Computed values

Crystal  Case  Method  Result
the product complex of the gas-phase silylation Ni(CH2CHCH2)Cp + Si2Cl6 → Ni(SiCl3)Cp + SiCl3CH2CHCH2  singlet  ωB97X-D3(BJ)  Ni–C distance (bond broken in the reaction) 1.99 angstrom; Mayer bond order of the Ni–C bond broken in the reaction 1.31; scissile Si–Si bond distance 4.49 angstrom; MBO(Si–Si), bond broken by the reaction 0.00; Ni-Si internuclear distance for the bond formed in going from reactants to products 2.18 angstrom; MBO of the Ni–Si bond that forms in the reaction 0.89
the reactant complex of the gas-phase protolysis NiCp2 + PH3 → Ni(PH2)Cp + CpH  triplet  ωB97X-D3(BJ)  Ni–C distance (bond broken in the reaction) 2.20 angstrom; Mayer bond order of the Ni–C bond broken in the reaction 1.86; H–P distance (bond broken in the reaction) 1.42 angstrom; Mayer bond order of the H–P bond broken in the reaction 0.98; Ni-P internuclear distance for the bond formed in going from reactants to products 4.30 angstrom; MBO of the Ni–P bond that forms in the reaction 0.00
reaction CpNi(C3H5)(g) + SiH(CH₃)₃(g) → CpNiH(g) + Si(CH₂CHCH₂)(CH₃)₃(g)  -  ωB97X-D3(BJ)  d(Ni-C) for the reacting bond of reactant 1 1.94 angstrom; Mayer bond index for the Ni-C bond that reacts in the first reactant 1.96; atomic charge of Ni in the first reactant from Hirshfeld population analysis 0.10 e; Si–H bond length (reacting bond, second reactant) 1.49 angstrom; Mayer bond order (MBO) of the reactive Si–H bond in the second reactant 0.94; silicon partial charge in reactant 2 (Hirshfeld scheme) 0.36 e